the reaction Ru(acac)* + H* → Ru* + Hacac* on Al/Ru-terminated RuAl(110), Hacac: acetylacetone (enol), acac: acetylacetonate by optB88-vdW//rev-vdW-DF2 (remark: the same calculation in rev-vdW-DF2 missed its lab check; the saddle is only one stage's, and another may be higher; a much lower path may exist; DFT didn't follow the whole path) → activation barrier from the separately adsorbed reactants 2.02 eV
B20 ruthenium monosilicide, lithium interstitial defect (Li_i) by HSE (remark: a lower state may be missing; the carriers may be the host's own; a further charge may be stable; this method missed its lab check) → highest stable charge 1 e, lowest stable charge 0.00 e
the gas-phase protolysis Al(C2H5)2(OH) + H2O → Al(C2H5)(OH)2 + C2H6 by CCSD(T)//ωB97X-D3(BJ) → reaction enthalpy at 298 K -151.5 kJ/mol
otherwise H-covered diamond(110), reaction SiH2(g) → SiH2* (addition to dangling bonds; the Si atom bridges the two sites) at two bonded surface atoms (bare C and bare C), 1.07 nm² cell by RPBE//r²SCAN+rVV10 (remark: not checked against measurements; a structure isn't fully relaxed) → reaction energy (from the separated reactants to the product) -2.40 eV
(01-12) surface of α-AlF3 at its pentacoordinate site, ligand transfer F* + Zn(C2H5)2 → C2H5* + ZnF(C2H5), which hands C2H5 to a top Al atom (originally bonded to 5 F), periodic surface cell, 1.92 nm² in area by r²SCAN+rVV10 (remark: the product has a lower form) → zero-point correction to the reaction energy (from the separated reactants to the separated products) 0.01 eV
monoclinic (P21/c) Hf0.5Zr0.5O2 with Mg on 6.25% of the cation sites and W on 6.25% of the cation sites, stress-free, one quasi-random Hf14Zr14Mg2W2O64 cell by r²SCAN+rVV10 → density 7.897 g/cm³, effective polar phonon frequency 340 cm-1
Nb4N3 in I4/mmm, tetragonal, migration of the silver interstitial by PBEsol on r²SCAN geometries (remark: not checked against measurements) → migration barrier (within the (001) plane) 3.47 eV, upper bound on the migration barrier (in all three dimensions) 4.23 eV, solution energy at the highest saddle (against bulk Ag) 9.10 eV
diamond cubic silicon, substitutional platinum paired with substitutional tellurium (Pt_Si–Te_Si), charge +1, spin 1/2, about Cs symmetry, nucleus: Te with 3 Si at 2.57 Å and 1 Pt at 2.59 Å, part of the defect, 2.59 Å from the atom with the most spin by PBEsol on HSE06 geometries → net spin on the atom (in its Voronoi cell) 0.017 electrons
Cu(110) with no preadsorbed species, band of the symmetric Cu-O stretch of O bonded to two Cu and Mo (one mode per cell) at the reacting site after the step MoO2Cl2 → MoO2Cl* + Cl*, computational cell 1.1 nm² in area by r²SCAN+rVV10 (remark: such values missed their lab check in r2SCAN+rVV10; the product may have lower forms) → harmonic wavenumber 320 cm-1
an N vacancy near the interface of HfO2 on GaN(0001), 0.9 Å into the GaN from interface 2, the N face, (000-1), of GaN against HfO2, at a site bonded to 3 Ga + 1 Hf by HSE (remark: one site in one model; one charge is only metastable; this method missed its lab check; includes rebonding) → vertical level above valence band of GaN (charge -2 to -1) 2.74 eV, relaxation energy after the vertical transition (charge -2 to -1) 1.02 eV, mass-weighted displacement ΔQ between the charge states (-1/-2) 8.1 amu^½ Å
Ru(0001) with one fcc-bound H atom per top-layer Ru atom, surface Ru atom (bonded to 3 H and 9 Ru, and to Hf of the adsorbate; level with the adsorbate-free surface's top heavy atom) beside reacted Hf(OEt)4 (turned into C8H21HfO4 (with H from the slab, on Ru)), surface coverage 0.63 nm⁻² by r²SCAN ΔSCF on r²SCAN+rVV10 geometries (remark: its lab check passed, but had no case like this; other products may be lower) → core-level Ru 3d5/2 binding energy (from the Fermi level, calibrated to one measured line) 279.74 eV, core-level Ru 3d5/2 binding-energy shift (relative to the substrate's own line) -0.26 eV, initial-state part of the Ru 3d5/2 shift (relative to the substrate's own line) -0.17 eV, final-state (screening) part of the Ru 3d5/2 shift (relative to the substrate's own line) -0.09 eV
gas-phase dissociative ionization e⁻ + W(vtms)(CO)4 → W(CO)4⁺ + SiMe3(vinyl) + 2 e⁻, vtms: vinyltrimethylsilane by ωB97M-V//ωB97X-D3(BJ) (remark: not checked against measurements; far from the other functionals) → thermochemical threshold energy at 0 K 9.95 eV